Simulation summary

According to DFT-r2SCAN, ThMn4As4 (P2/m) has a computed band gap of 0.00 eV.